DFT results

compound	space group	functional	reflectance (λ = 450 nm) [%]	reflectance (λ = 550 nm) [%]	reflectance (λ = 633 nm) [%]	reflectance (λ = 650 nm) [%]
Ni₃Sc₂Ca	P4/mmm	DFT-r2SCAN	40	42	49	52
GaPt₆Zr	P4/mmm	DFT-r2SCAN	59	56	58	59
fluorite-type FeSi₂	-	DFT-r2SCAN	24	56	71	72
RhNiCoCr	Pmmm	DFT-r2SCAN	71	69	68	68
Mg₂Y₃C	Cmmm	DFT-r2SCAN	40	49	54	55
Ir₅TaSc₄	P4/mmm	DFT-r2SCAN	36	45	59	61
Sr2Zn3Al4Ge	P-4m2	DFT-r2SCAN	57	55	58	57
Al₉Pd₂Ba	P6/mmm	DFT-r2SCAN	66	64	66	65
Ga₃InAg₄Ba₂	P-4m2	DFT-r2SCAN	60	69	67	68
RhNiMn₆	P4/mmm	DFT-r2SCAN	56	61	60	59
Ni₅YSi₂	Immm	DFT-r2SCAN	52	57	62	63
Ga₄Mg₇Sr₃	C2/m	DFT-r2SCAN	60	58	60	61
Ga₄PdNiY₂	Amm2	DFT-r2SCAN	48	52	56	56
AlCu₂Ac	R-3m	DFT-r2SCAN	40	61	71	70
BiCoS2	R-3m	DFT-r2SCAN	57	48	52	52
Au₂Sc₂Y	P4/mbm	DFT-r2SCAN	45	58	61	62
V₂TiSi₆	C222	DFT-r2SCAN	45	49	52	52
HfZn	Pm-3m	DFT-r2SCAN	55	58	56	56
Ga₂Ir₄La₃	C2/m	DFT-r2SCAN	50	52	54	55
Ga₂Au₄Ca	I4/mmm	DFT-r2SCAN	67	75	76	76
Sn₂In₆Sr	P4/mmm	DFT-r2SCAN	77	76	77	78
TaHfSc₂C₄	P2/m	DFT-r2SCAN	40	42	46	47
SnZn₂Rh₄Hf	P4/mmm	DFT-r2SCAN	51	53	49	47
InCaSr₂N	P4/mmm	r²SCAN+rVV10	29	27	26	26